1T-SnSe2 (space group P-3m1), sheet, 1 layer / HSE06@PBE / electron affinity 5.02 eV; vs expt.: SnSe2 (P-3m1): electron affinity = 5.18 eV (n-type)
MgSnO2 (space group P21/m, no. 11), (010) surface plane, film thickness 7.0 Å / PBEsol / electron affinity 2.91 eV
rock-salt AgCl (space group Fm-3m), (001) surface, 14.0 Å film / PBE0@PBE / electron affinity 3.84 eV; vs expt.: AgCl (Fm-3m): electron affinity = 3 eV
LiCuHBr (space group R3m, no. 160), (11-20) surface plane, film thickness 7.5 Å / PBE / electron affinity 2.57 eV